Computed values

| Compound | Space group | Theory | E_surf of the energetically most favourable (001) termination [J/m2] |
|---|---|---|---|
| AgAlTe2 | I-42d | r2SCAN+rVV10 | 0.502 |